Simulation summary

We ran RPBE on Zr diffusion along the (11-21)[1-100] symmetric tilt grain boundary in hcp Ru (remark: the same calculation in r2SCAN missed its lab check) and found that its Q along [1-100] (formation + migration) is 2.97 eV, its Q along [11-2-6] (formation + migration) is 2.99 eV, its minimum activation energy over directions, referenced to bulk diffusion is -1.46 eV and its Q_gb − Q_v + E_seg (minimum over directions, E_seg < 0 for segregation) is -1.96 eV.
When Pb migration in bulk fcc Rh is calculated with RPBE (remark: the same calculation in r2SCAN missed its lab check), the activation energy of diffusion, E_a, with any defect formation energy included is 3.00 eV.